{"formula": "Hf4AlC2Te", "sg": "P-6m2", "xc": "DFT-r2SCAN", "formation energy per atom [eV per atom]": -0.84}
{"formula": "NbW3Mo8", "sg": "Cmmm", "xc": "BEEF-vdW", "remark": "doubtful: it includes the strain energy of another functional's geometry", "formation energy per atom [eV per atom]": -0.03}
{"formula": "hexagonal CoNi intermetallic", "sg": "P-6m2, #187", "xc": "PET-OMat-S (machine-learned potential)", "formation energy per atom [eV per atom]": 0.00}
{"formula": "monoclinic SrZn2Sn2 intermetallic", "sg": "P2_1/m, #11", "xc": "PET-OMAD-S (machine-learned potential)", "formation energy per atom [eV per atom]": -0.39}
{"formula": "NiPtLi12", "sg": "P2/m", "xc": "DFT-r2SCAN", "remark": "doubtful: it includes the strain energy of another functional's geometry", "formation energy per atom [eV per atom]": -0.08}
{"formula": "AuTlSb", "sg": "Pna21", "xc": "vdW-DF2", "formation energy per atom [eV per atom]": -0.13}
{"formula": "orthorhombic copper(II) cyanamide", "sg": "Cmcm, #63", "xc": "rev-vdW-DF2", "formation energy per atom [eV per atom]": 0.29}
{"formula": "monoclinic distrontium silicate", "sg": "P2_1/m, #11", "xc": "SevenNet-l3i5 (machine-learned potential)", "formation energy per atom [eV per atom]": -2.97, "observed": "Sr2SiO4 (phase not stated): formation enthalpy = -2304.5 kJ/mol (298 K)"}
{"formula": "monoclinic magnesium tin zinc oxide (Mg2SnZnO4)", "sg": "Pm, #6", "xc": "DFT-r2SCAN", "formation energy per atom [eV per atom]": -2.04}
{"formula": "cubic PtAg3 intermetallic", "sg": "Pm-3m, #221", "xc": "optB88-vdW", "remark": "doubtful: it includes the strain energy of another functional's geometry", "formation energy per atom [eV per atom]": 0.01}
{"formula": "Cs2TcBr6", "sg": "Fm-3m", "xc": "TM", "remark": "doubtful: it includes the strain energy of another functional's geometry", "formation energy per atom [eV per atom]": -1.25}
{"formula": "tetragonal calcium zinc gallium silicide (CaZn2GaSi)", "sg": "I-4m2, #119", "xc": "mBEEF", "remark": "doubtful: it includes the strain energy of another functional's geometry", "formation energy per atom [eV per atom]": -0.25}
{"formula": "orthorhombic ordered Cs0.5Rb1.5GeCl3Br", "sg": "Amm2, #38", "xc": "GAM", "formation energy per atom [eV per atom]": -1.48}
{"formula": "monoclinic CdCs2GeO2S2", "sg": "C2, #5", "xc": "rSCAN", "remark": "doubtful: it includes the strain energy of another functional's geometry", "formation energy per atom [eV per atom]": -1.32}
{"formula": "rhombohedral magnesium vanadium nitride (MgVN2)", "sg": "R-3m, #166", "xc": "DFT-r2SCAN", "formation energy per atom [eV per atom]": -1.17}
{"formula": "orthorhombic titanium cobalt nickel germanide (Ti2CoNiGe2)", "sg": "Pmc2_1, #26", "xc": "DFT-r2SCAN", "formation energy per atom [eV per atom]": -0.63}
{"formula": "CuBi3O6", "sg": "P2/m", "xc": "DFT-HSE06", "formation energy per atom [eV per atom]": -0.88}
{"formula": "cubic MnCr3Pt12 intermetallic", "sg": "Im-3m, #229", "xc": "DFT-PBEsol", "formation energy per atom [eV per atom]": -0.25}
{"formula": "TiW2Mn", "sg": "F-43m", "xc": "DFT-PBEsol", "formation energy per atom [eV per atom]": -0.11}
{"formula": "WCrB", "sg": "Pnma", "xc": "DFT (LDA)", "remark": "doubtful: it includes the strain energy of another functional's geometry", "formation energy per atom [eV per atom]": -0.38}
{"formula": "hexagonal As2Ba3BiNa3", "sg": "P-62m, #189", "xc": "DFT-r2SCAN", "formation energy per atom [eV per atom]": -1.04}
{"formula": "tetragonal NbCuAl intermetallic", "sg": "I4mm, #107", "xc": "MACE-MPA-0 (machine-learned potential)", "formation energy per atom [eV per atom]": -0.24}
{"formula": "tetragonal TiRuPtAl intermetallic", "sg": "P4mm, #99", "xc": "r2SCAN+D3(BJ)", "formation energy per atom [eV per atom]": -0.97}
{"formula": "monoclinic bismuth telluride (BiTe2)", "sg": "C2/m, #12", "case": "ultrathin sheet, 1 layer", "xc": "optB86b-vdW", "remark": "doubtful: it includes the strain energy of another functional's geometry", "formation energy per atom [eV per atom]": 0.04}